Computed values

Q: What does DFT-HSE06 give for Y replacing B (Y_B) in cubic boron phosphide (charge-neutral defect, Y displaced from the lattice site after relaxation) (remark: from a small supercell, whose images affect the defect strongly)?
A: The interatomic distance from Y to each of its 3 nearest P among the neighbours of Y and of its original site is 2.40 Å, the k_stretch(Y–P) for the 3 nearest P neighbouring Y or its starting site is 15.7 eV/Å², the interatomic distance from Y to each of its 3 nearest B among the neighbours of Y and of its original site is 2.61 Å, the k_stretch(Y–B) for the 3 nearest B neighbouring Y or its starting site is 3.1 eV/Å², the yttrium–phosphorus separation for the 4th closest P in the combined coordination environment of Y and its unrelaxed site is 2.76 Å and the Y–P bond-stretching force constant (4th closest P atom among the neighbours of Y and of its original site) is 5.6 eV/Å².

Task: estimate the r2SCAN on HSE06 geometries result for the Mg–F complex (Mg_Si–F_O) in α-quartz silica (charge 0, spin 1/2, about C1 symmetry, nucleus: O with 1 Si at 1.57 Å and 1 Mg at 1.82 Å, 2.97 Å from the atom with the most spin) (remark: HSE06, which gave the structure, may spread the hole too far; in a test radical the isotropic part was over 25% off the all-electron value).
Answer: isotropic hyperfine interaction with the oxygen-17 nucleus -12.1 MHz and b(¹⁷O) in A∥ = a + 2b -15.1 MHz

Q: What does DD-r2SCAN give for As on Ga's site in zinc-blende GaAs (F-43m) (net spin 0 μB at charge +2 and 1 μB at charge +1) (remark: such values missed their lab check)?
A: The emission FWHM at 0 K for electron capture in charge state +2 is 0.14 eV and the full width at half maximum of the emission band at 0 K for hole capture at charge +1 is 0.13 eV.

Task: estimate the DFT-HSE06 result for the vacancy–B complex (V_Si–B_Ge) in zinc blende SiGe (F-43m) (an ordered alloy, charge -1, spin 1, about C3v symmetry, nucleus: Ge with 3 Si at 2.42 Å, with the most spin, mean of 3 alike) (remark: the ground state is unsure).
Answer: Voronoi atomic spin population ρ 0.326 electrons, atomic s spin population ρ_s (PAW sphere) 0.062 electrons, site-projected net spin of p character (PAW sphere) 0.134 electrons and d contribution to the site's PAW-sphere spin magnetisation 0.001 electrons

Q: What does r2SCAN+rVV10 give for initially bare (10-10)-oriented GaN after a surface uptake of 6.1 × 10¹⁴ HCl/cm² (0.99 nm² slab cell) (remark: from a provisional projection)?
A: The mean ICOHP for Cl-Ga pairs where the added Cl binds to 1 Ga is -7.09 eV and the ICOBI bond index of the Cl–Ga bonds, averaged over added Cl with Ga coordination number 1 is 0.88.

Task: estimate the DFT-HSE06 result for interstitial H near the interface of monoclinic HfO2(001) on amorphous SiO2 (3.2 Å into the amorphous SiO2 from interface 2, bonded to 1 O at charge +1, bonded to 1 Si at charge -1) (remark: one site in one model; one charge is only metastable; its depth differs with its charge; this method missed its lab check).
Answer: thermodynamic transition level ε(+1/0) referenced to the valence band maximum of monoclinic HfO2 5.97 eV, (+1/0) charge transition level below the CBM of monoclinic HfO2 -0.29 eV, E(+1/0) − E_V, with E_V of amorphous SiO2 6.58 eV and E_c − E(+1/0), amorphous SiO2 0.89 eV

Task: estimate the RPBE//rev-vdW-DF2 result for Si-terminated TiSi(210) (lattice constants b < c < a) with adsorbed SiI2 (remark: the same calculation in rev-vdW-DF2 missed its lab check; a bond is so stretched that an adsorbate may be little more than its pieces).
Answer: chemisorption or physisorption energy (negative if bound) -1.73 eV and formation energy referenced to gas-phase HI, SiH4 and H2 -1.76 eV

Q: What does harmonic transition-state theory on optB88-vdW//rev-vdW-DF2 give for the reaction Ti(N(CH3)2)4* → Ti(N(CH3)2)3* + N(CH3)2* on Si-terminated C54-TiSi2(111) precovered with 8.8 Si per nm² (slab cell with a surface area of 1.82 nm²) (remark: the same calculation in rev-vdW-DF2 missed its lab check on clean surfaces' barriers; the barrier may be far too high, as the path may not begin at the reactant's lowest pose; the search may have missed a lower arrangement of the layer; DFT didn't follow the whole path)?
A: The log₁₀ of the forward rate constant k_f (s⁻¹) at 200 °C is 6.0, the log₁₀ of the forward rate constant k_f (s⁻¹) at 300 °C is 7.3, the log₁₀ of the forward rate constant k_f (s⁻¹) at 400 °C is 8.3 and the log10 of the fraction of gas-phase collisions with the surface that lead to reaction at 300 °C is 0.0.

Q: What does r2SCAN+rVV10 give for Zn-Mo co-doped wurtzite AlN with 6.25% Zn and 2.08% Mo on the cation sites (fully relaxed, single Al44Zn3MoN48 SQS)?
A: The open-circuit LA velocity along c, v_L^D is 10.33 km/s.

Task: estimate the rev-vdW-DF2 result for CH3C(CH3)OH adsorbed on the Ru (0001) facet (remark: this method missed its lab check).
Answer: formation energy referenced to gas-phase CH4, H2O and H2 1.70 eV

Q: What does DFT-r2SCAN give for a Si dangling bond (backed by two Si and one Ge) with added H near the interface of HfO2/SiO2 on Si0.5Ge0.5(001) strained to Si (Si0.5Ge0.5 side, 0.6 Å from interface 1, i.e. the upper (001) face of Si0.5Ge0.5 meeting SiO2) (remark: one site in one model; shallow levels aren't counted; a lower structure may be missing)?
A: The stable charge state across the Si0.5Ge0.5 band gap is 0.00 e.

Q: What does HSE06 (partly with r2SCAN force constants) + T-matrix and Boltzmann transport give for Sb replacing Al (Sb_Al) in α-alumina (orientationally averaged, 1×10²⁰ cm⁻³ defects in the -2 charge state, Sb displaced from the lattice site on relaxation, without phonon–carrier scattering) (remark: the same calculation in r2SCAN missed its lab check on dopants that give free carriers; the defect's scattering is probably a little low; may not be converged in the phonon mesh; the change in the bonds probably reaches beyond the atoms calculated)?
A: The κ_L (300 K, defect IFC perturbation only) is 26.0 W/(m K).

Q: What does rev-vdW-DF2//r2SCAN+rVV10 give for the reaction Mo(cht)(CO)3 → C10H7MoO3* + H* (by C-H scission, on the surface's metal atoms; Mo(cht)(CO)3 = tricarbonyl(cycloheptatriene)molybdenum) at a full inhibitor layer of acetic acid (bound by AcOH → C2H3O2* + ½ H2; 5.6 per nm²) on bare TiN(100) (1.78 nm² cell) (remark: not checked against measurements; from a constrained structure, not a true saddle)?
A: The saddle-point energy relative to the isolated reactants is 3.63 eV, the activation barrier from the adsorbed state is 4.12 eV and the ΔE‡ shift of the TS level by the inhibitor (inhibited − uninhibited, best site on each) is 3.79 eV.

Task: estimate the scalar-relativistic PBE0 result for a two-atom system of uncharged Co and Sn in free space (ΔE = E_pair − ΣE_atom, lowest electronic state identified) (remark: not checked against measurements).
Answer: interaction potential at an internuclear distance of 0.7 Å 627.6 eV, interaction potential at an internuclear distance of 0.8 Å 383.6 eV, interaction potential at an internuclear distance of 0.9 Å 243.5 eV, interaction potential at an internuclear distance of 1 Å 155.8 eV, interaction potential at an internuclear distance of 1.1 Å 99.24 eV and interaction potential at an internuclear distance of 1.2 Å 63.33 eV

Q: What does PBE0-D3(BJ) give for the gas-phase reaction Ti(OMe)4(NMe3) → Ti(OMe)4 + NMe3?
A: The interatomic distance from titanium to the nitrogen atom of the leaving ligand in the reactant is 2.377 Å, the cumulative Wiberg-Mayer bond order of the leaving ligand to the remaining fragment is 0.21, the relaxed force constant of the bond that breaks is 61 N/m, the Bader charge of the leaving ligand in the reactant is 0.07 e and the electronic dissociation energy to unrelaxed fragments is 103 kJ/mol.

Q: What does PBE0-D3(BJ) give for the gas-phase reaction W(CO)5(PH3) → W(CO)4(PH3) + CO (remark: this method missed its lab check)?
A: The bond dissociation energy at 298 K (as an enthalpy) is 202.2 kJ/mol and the ΔS_rxn at 298 K and 1 bar is 168 J/(mol K).

Task: estimate the B2GP-PLYP-D3(BJ)//ωB97X-D3(BJ) result for the Mo(O)H⁻ + H dissociation channel of electron attachment to an isolated Mo(O)H2 molecule (remark: not checked against measurements; a ground state's spin is unsure).
Answer: thermodynamic threshold energy at 0 K 1.84 eV

Q: What does RPBE on r2SCAN+rVV10 geometries give for one Li atom on free-standing pristine graphene, at 4% biaxial tension (remark: not checked against measurements)?
A: The trans-sheet penetration energy barrier measured from the as-landed position is 5.93 eV.

Task: estimate the harmonic transition-state theory on optB88-vdW//rev-vdW-DF2 result for CH3CHOH* → CH2CHOH* + H* on Cu(111) (remark: the same calculation in rev-vdW-DF2 missed its lab check on barriers).
Answer: log₁₀ of the forward rate constant k_f (s⁻¹) at 200 °C 6.9, log₁₀ of the forward rate constant k_f (s⁻¹) at 300 °C 8.2, log₁₀ of the forward rate constant k_f (s⁻¹) at 400 °C 9.1 and log10(k_rev/s⁻¹) at 300 °C, per site at unit coverages 6.7

Q: What does transition-state theory on rev-vdW-DF2//r2SCAN+rVV10 give for the reaction MoCl5 → MoCl4* + Cl* at a full inhibitor layer of ethanol (bound by EtOH + OH* → C2H5O* + H2O; 5.9 per nm²) on amorphous HfO2 with 6.7 OH per nm² (1.19 nm² cell, gas at 10 Pa) (remark: not checked against measurements; from a constrained structure, not a true saddle; one patch of a glass that a learned potential made; with estimated vibrations)?
A: The lg(k/s⁻¹) for the reaction starting from the adsorbed state, 400 °C is -1.0.

Task: estimate the r2SCAN on HSE06 geometries result for Cu replacing Si (Cu_Si) in sinoite (disilicon dinitride oxide) (charge -1, spin 1, about C1 symmetry, nucleus: N with 2 Si at 1.67 Å and 1 Cu at 1.87 Å, 1.87 Å from the atom with the most spin).
Answer: e²Qq/h (¹⁴N) -1.58 MHz and Voronoi atomic spin population ρ 0.196 electrons

Q: What does PBE0-D3(BJ)//ωB97X-D3(BJ) give for the splitting of a free IrH(CO)2 molecule into neutral Ir(CO)2 and H fragments (remark: not checked against measurements; includes a large, rough spin-orbit shift)?
A: The bond dissociation energy at 0 K is 2.76 eV.

Q: What does PBEsol ΔSCF on r2SCAN+rVV10 geometries give for a Mo atom (in F5Mo; bonded to 5 F, and to Si and Ni of the surface) of reacted MoF6 (split into F4Mo (on Ni and Si) and 2 × F (on Si)) on bare NiSi(010), in the setting Pnma, whose b is the shortest axis (coverage 0.89 per nm²) (remark: not checked against measurements; the thin slab distorts; the surface is metastable, as it has a lower form; other products may be lower; less sure for a transition metal in a compound)?
A: The Mo 3d5/2 BE shift from Mo with 6 bonded F neighbors in MoF6 vapor (WF of the adsorbate-free surface added) is -8.93 eV.

Task: estimate the PBE0-D3(BJ) result for gaseous W(iBu)F5.
Answer: W-C internuclear separation (center-ligand) 2.106 Å, W-F internuclear separation (center-ligand) 1.844 Å, IAO atomic charge at the W centre 2.31 e and q(W) of the central atom from Bader analysis 3.23 e

Q: What does DFT-PBEsol give for Ca-doped polar orthorhombic Hf0.5Zr0.5O2 (Pca2₁) with Ca on 3.12% of cation sites and charge-compensating vacancies on 1.56% of O sites (epitaxially strained to the (001) plane of the polar phase at -2% biaxial strain, in its own lowest-energy orientation, single Zr16Hf15CaO63 SQS) (remark: not checked against measurements)?
A: The ΔE relative to the polar Pca2_1 film is -23.7 meV per formula unit.

Q: What does transition-state theory with Eckart tunneling on ωB97M-V//ωB97X-D3(BJ) give for the gas-phase silylation Zn(CH3)2 + Si2H6 → Zn(SiH3)(CH3) + SiH3CH3 (remark: not checked against measurements)?
A: The base-10 logarithm of the high-pressure-limit probability of reaction per collision at 100 °C is -26.3, the base-10 logarithm of the high-pressure-limit probability of reaction per collision at 200 °C is -21.7, the base-10 logarithm of the high-pressure-limit probability of reaction per collision at 300 °C is -18.7 and the base-10 logarithm of the high-pressure-limit probability of reaction per collision at 400 °C is -16.6.

Task: estimate the CCSD(T)//PBE0-D3(BJ) result for the gas-phase reaction NbCl5 + H2 → NbHCl4 + HCl (remark: not checked against measurements).
Answer: single-step enthalpy barrier at 298 K from separated reactants 109.9 kJ/mol

Q: What does DFT-HSE06 give for Mg2Ni3Si Laves phase (remark: not checked against measurements; this method has a lower state, which isn't used)?
A: The ρ₀λ product along a (constant mean free path approximation) is 29.0 ×10⁻¹⁶ Ω m², the product of bulk resistivity and electron mean free path for current along c, with constant mean free path is 8.80 ×10⁻¹⁶ Ω m² and the ρλ averaged over directions at constant λ is 16.4 ×10⁻¹⁶ Ω m².

Q: What does r2SCAN-D4//ωB97X-D3(BJ) give for the gas-phase reaction e + MoCl4(OH) → OH⁺ + MoCl4 + 2e (remark: not checked against measurements)?
A: The thermodynamic threshold energy at 0 K is 15.65 eV.

Q: What does DFT-HSE06 give for the tetragonal polymorph of Hf0.5Zr0.5O2 (P42/nmc) with tellurium replacing 3.12% of the host cations (fully relaxed, single Zr16Hf15TeO64 SQS) (remark: not checked against measurements; the tetragonal cell is distorted, and is tetragonal only on average)?
A: The shortest axis of the pseudocubic unit cell is 5.090 Å, the intermediate pseudocubic lattice parameter is 5.105 Å and the maximum pseudocubic lattice parameter is 5.224 Å.

Task: estimate the RPBE result for a pseudomorphic Fe film on Cu(111) (remark: the same calculation in r2SCAN+rVV10 missed its lab check on wetting).
Answer: energy cost per film atom of growing monolayer 1 from strain-free bulk metal (negative when wetting is favoured) 0.56 eV, incremental formation energy per atom of layer 2 vs. unstrained bulk metal 0.02 eV, incremental formation energy per atom of layer 3 vs. unstrained bulk metal 0.09 eV, change in surface energy on adding the first monolayer, relative to the bulk metal 1.53 J m-2, cohesive energy per atom of the first monolayer on the substrate, including film–substrate bonding, vs. free atoms (positive = bound) 3.71 eV and energy of the substrate-capped first monolayer relative to the uncapped overlayer, per film atom -0.24 eV

Q: What does B2GP-PLYP-D3(BJ)//ωB97X-D3(BJ) give for gaseous TiCl3(OiPr) (name: trichloro(isopropoxo)titanium) (remark: not checked against measurements; an electronic state is unsure)?
A: The vertical IE is 11.09 eV.